DFT results

LDA (VWN) gives orthorhombic TiVSi4 [Amm2] (ε_biax = +2.4% in the (001) plane) an electronic DOS in a window of about ±0.2 eV centered on the Fermi energy of 0.536 states/eV per atom.
PBE predicts that trigonal Hf5NbC4 [P-3m1] (remark: doubtful: the k-mesh, or the interpolation on it, may be too coarse) has an electronic DOS in a window of about ±0.2 eV centered on the Fermi energy of 0.327 states/eV per atom.
PBE predicts that monoclinic ordered CoIrGe0.5Si1.5 [Pm] has an electronic DOS in a window of about ±0.2 eV centered on the Fermi energy of 0.354 states/eV per atom.
PBEsol predicts that tetragonal TlAlAs2 [P4/mmm] (at p = 3 GPa) (remark: doubtful) has an electronic DOS in a window of about ±0.2 eV centered on the Fermi energy of 0.363 states/eV per atom.